Within HSE06 hybrid DFT, the (110) face of Ta3Mo3C4 (space group P4mm, No. 99) (film thickness 6.6 Å) (remark: doubtful: it includes the strain energy of another functional's geometry) is found to have a surface energy σ of 1.86 J m⁻². The (110) face of Mg2SeTe (space group I-42d, No. 122) (film thickness 17.5 Å) was studied in HISS (remark: doubtful: it includes the strain energy of another functional's geometry), where its surface energy σ equals 0.44 J m⁻². An As_{Nb}× center (site 2 of 2) in Nb4AlC2As (space group P-6m2, No. 187) (32 atoms per supercell, pure elements as reference) was studied in rev-vdW-DF2 (remark: doubtful: it includes the strain energy of another functional's geometry), where its defect formation energy equals 4.08 eV. Within r2SCAN meta-GGA, a Rh_{Zn}× center in CaRhZn (space group C2/m, No. 12) (periodic cell with 36 atoms) is found to have a density of states within about 0.4 eV of the Fermi energy of 0.533 states/eV per atom.